[r2SCAN meta-GGA] Mn4Fe3Al (R-3m): Wulff-averaged surface energy = 1.88 J/m², degree of flatness of the equilibrium particle shape = 1.07, elongation of the Wulff shape = 1, Wulff crystal sphericity = 0.96, E_f of a 5 nm nanoparticle = 0.235 eV per atom
[r2SCAN meta-GGA] tetragonal Ni4Fe5 (103) surface (I4/mmm): specific surface energy = 2.57 J/m²
[r2SCAN+rVV10] orthorhombic Ga3Cu2Sr (Cmcm): theoretical band gap = 0.00 eV
[HSE06 with spin-orbit coupling] MgIn2S4 (Fd-3m): theoretical band gap = 2.73 eV
[r2SCAN meta-GGA] tetragonal InZn2Zr2 (221) surface (P4/mbm) (remark: perhaps lowered by a distortion): specific surface energy = 1.62 J/m²
[r2SCAN+U] orthorhombic Mo7Nb8BiO32 (Fmmm): calculated density = 6.06 g/cc, energy above the convex hull of competing phases = 41 meV atom⁻¹
[r2SCAN+rVV10] HfRhCu2 (F-43m): calculated density = 11.77 g/cc, energy above the convex hull of competing phases = 177 meV atom⁻¹, cohesive energy = 5.50 eV per atom, DOS at E_F = 0.59 per eV per atom
[DFT (PBEsol)] hexagonal Hf3SiN2 (P63/mmc): bulk modulus K = 217 GPa
[r2SCAN meta-GGA] orthorhombic Rh4Ce3Si4 (107) surface (Immm): specific surface energy = 1.35 J/m²
[HSE06 hybrid DFT] monoclinic NaGaSe2O8 (C2/m): theoretical band gap = 4.81 eV
[r2SCAN meta-GGA] orthorhombic Y4C5 (210) surface (Pbam): specific surface energy = 1.33 J/m²
[r2SCAN meta-GGA] trigonal Ca2PF (P3m1): formation energy from the elements = -2.27 eV per atom